compound	system	theory	remark	ETS − EIS, with the adsorbed state as initial state (IS) [eV]	ΔE‡ relative to the separated reactants [eV]
amorphous HfO2 with 6.7 OH per nm², carrying the product of O-H* + Ru(cymene)(chd) → O-Ru(cymene)(chd·H)*	reaction Ru(cymene)(chd·H)* + H2 → RuH(cymene)(chd·H)* + H* (with that H on an atom that held the fragment), 1.19 nm² cell	rev-vdW-DF2//r2SCAN+rVV10	not checked against measurements; a lower path may exist; one patch of a glass that a learned potential made	1.59	1.48